Simulation summary

1. LiIBr2 in P63/mmc, no. 194, +1% uniaxial deformation along [1-100]: DFT-PBEsol elastic strain energy 0.162 meV atom⁻¹, tension-positive uniaxial stress 0.171 GPa
2. cubic HgTe in F-43m, no. 216, -4.5% (001) biaxial strain: DFT-PBEsol elastic strain energy 18.84 meV atom⁻¹, mean in-plane stress σ_∥ (positive = tensile) -1.952 GPa